compound, space group, system, method, result
Fe2Co4PbSi, "R-3m, no. 166", ε_biax = +1% in the (0001) plane, r²SCAN, density of states N(E) averaged over approximately EF ± 0.2 eV 0.410 states/eV per atom; spin polarisation near the Fermi level -21.15 %; largest atomic spin magnetic moment 3.063 Bohr magnetons
BaK2S2, "P-3m1, no. 164", -, r2SCAN+D3(BJ), effective mass of electrons 0.36 m_0